DFT results

1. gaseous Mo(OSiH3)(OH)F4: ωB97X-D3(BJ) dipole moment μ 2.24 D
2. Sc-doped wurtzite AlN (16.7% of cations replaced), dopants in full columns along [0001], Al$_{40}$Sc$_8$N$_{48}$ cell at its equilibrium lattice parameters: r²SCAN+rVV10 mean Z* of Al normal to the c axis 2.59 e, average cc component of the Born effective charge tensor of Al 2.67 e, mean Z* of Sc normal to the c axis 3.00 e, average cc component of the Born effective charge tensor of Sc 3.34 e, mean Z* of N normal to the c axis -2.65 e, average cc component of the Born effective charge tensor of N -2.78 e
3. gaseous Ru(O2CH)3, name: tris(formato)ruthenium: binary-encounter-Bethe (BEB) theory on Hartree-Fock orbitals with an ωB97M-V threshold (remark: not checked against measurements; its ionization threshold is unsure; Hartree-Fock's electronic state may differ from DFT's) Maxwell-averaged electron ionisation rate coefficient ⟨σv⟩ at T$_e$ = 2 eV 1.8e-16 m³/s, Maxwell-averaged electron ionisation rate coefficient ⟨σv⟩ at T$_e$ = 3 eV 1.7e-15 m³/s, Maxwell-averaged electron ionisation rate coefficient ⟨σv⟩ at T$_e$ = 5 eV 1.3e-14 m³/s, Maxwell-averaged electron ionisation rate coefficient ⟨σv⟩ at T$_e$ = 10 eV 8.6e-14 m³/s
4. titanium disilicide (TiSi$_2$) [Fddd, orthorhombic], Fe diffusion by exchange with a vacancy, Ti-site species + V_Ti pair, cell setting a < b < c, chemical-potential range cut off by elemental precipitation or spontaneous vacancies, stability against other compounds not imposed: r2SCAN meta-GGA (remark: this method missed its lab check; an upper bound; a lower path may be missing; diffusion in real samples may be far faster) diffusion activation energy at the equilibrium vacancy concentration under Ti-rich conditions 7.68 eV, diffusion activation energy at the equilibrium vacancy concentration under Si-rich conditions 6.09 eV
5. Zr2PbC [P63/mmc], r2SCAN structure: HSE06 hybrid DFT v$_F$ (Fermi-surface average) 7.82 ×10⁵ m/s
6. monoclinic hafnium dioxide, O self-interstitial, total magnetic moment 0 μB for q = 0 and 1 μB for q = -1: HISS (remark: a lower electronic state was found; one charge is never the lowest (negative U); one vibration describes it poorly; such barriers missed their lab check, and real ones can be far lower) electron capture barrier E$_b$ (classical, CCD, initial charge state q = 0) 0.13 eV
7. Al$_2$Ti [Cmmm, orthorhombic], Al_Ti–V_Ti defect complex, with lattice parameters ordered a < b: PBEsol + transition-state theory with r²SCAN vibrations (remark: the same calculation in r2SCAN missed its lab check on diffusion in compounds) log10 of the defect diffusion coefficient along the a axis in cm²/s at 300 °C -22.6
8. fluorinated wurtzite-phase ZnO(10-10) in a rearranged configuration with surface fluorine, at an adsorbed HF loading of 4.5/nm², 1.34 nm^2 surface supercell: r²SCAN+rVV10 (remark: a rebuilt layer, which a real surface needn't reach; from a provisional projection) mean back-bond ICOHP before the modification step for surface zinc that takes up 1 added F (only bonds to fluorine and oxygen that remain intact) -1.68 eV, ICOHP averaged over the intact back bonds from surface Zn carrying 1 added F to its F and O neighbors, after modification -1.46 eV
9. SiH$_3$OC(CH$_3$)(CHC(CH$_3$)(O))* → acac* + SiH$_3$* on the Si-terminated (011) surface of MnP-type RhSi (b < a < c), acac: acetylacetonate: harmonic transition-state theory on rev-vdW-DF2 (remark: this method missed its lab check on barriers; DFT didn't follow the whole path) log10 of the backward rate constant in site⁻¹ s⁻¹ at 300 °C and unit coverages 1.3, log10 of the probability of reaction per surface impingement from the gas at 300 °C 0.0
10. the aqueous cleavage of the Si-Br bond of SiH2(SiH3)-Br (a cluster model of silicon after a halogen's etch) by acid hydrolysis with H3O⁺, 3 further explicit waters, etchant at 1 mol/L, associative path: ωB97M-V/C-PCM//B3LYP-D4 (remark: this method missed its lab check; no saddle was found, so a constrained structure stands in for it; probably too high, as the hydronium must stay beside the bond) G(TS1) − G(separated reactants) for Si–O formation at 25 °C 69.2 kJ mol⁻¹
11. amorphous InGaZnO_x (In/Ga/Zn molar ratio 1/2/1), O atom (bonded to 1 In and 2 Ga; 3.84 Å from the defect) at interstitial H (charge -1; as a hydroxyl; nearest metals Ga at 2.4 Å, In at 2.5 Å, Ga at 3.0 Å, In at 3.3 Å and Ga at 3.3 Å): r2SCAN meta-GGA (remark: not checked against measurements; a learned potential made the glass; metals trap two of the electrons, and in HSE06 such forms are almost never as stable as charge +1; includes a lasting rearrangement of the glass; without the cell's charged background, about 0.2 eV higher per unit of positive charge; with the core hole its sign may differ) initial-state ΔBE(O 1s) vs. the O mean in the defect-free film 0.33 eV, O 1s binding energy shift without final-state effects, relative to the same atom in the absence of the defect 0.05 eV
12. bare ruthenium (0001) substrate, band of the Mo-Cl stretch of Cl bonded to Mo (mixed with the Ru-O stretch of O bonded to Mo and Ru; one mode per cell) at the reacting site after the step MoO2Cl2 → MoO2Cl* + Cl*, supercell cross-section 1.0 nm²: rev-vdW-DF2 (remark: not checked against measurements; the product may have lower forms) infrared intensity I$_⊥$ (per cell, field perpendicular to the surface plane) 11 km/mol
13. pristine GaAs(001) c(4×4)β, reaction GaCH3(g) → GaCH3* (adsorption of a growth species), periodic surface cell, 1.28 nm²: r²SCAN+rVV10 (remark: not checked against measurements; includes a rearrangement of the surface) E$_{ads}$ (negative for exothermic adsorption) -2.13 eV
14. cobalt disilicide (CoSi$_2$) [Fm-3m, cubic], Cu-for-Si substitution: RPBE on r²SCAN geometries (remark: not checked against measurements) Cu impurity formation energy, referenced to bulk Cu and bulk Si 1.47 eV
15. gaseous IrCl(PF3), name: chloro(trifluorophosphine)iridium: B2GP-PLYP-D3(BJ)//ωB97X-D3(BJ) (remark: not checked against measurements) first adiabatic ionization energy 8.79 eV, vertical electron affinity EA_v 3.29 eV, EA_ad 3.57 eV, vertical photodetachment energy of the anion 3.84 eV
16. germanium (Ge), complex of a Ge vacancy and Sn at a substitutional site, at the measured lattice, charge -2, atom: Sn with 6 Ge at 2.84 to 2.85 Å, part of the defect: r²SCAN ΔSCF (remark: such values missed their lab check, which had only other elements; one k-point can split like atoms by about 0.3 eV) Sn 3d initial-state CLS vs. Sn_Ge (q = 0) -0.23 eV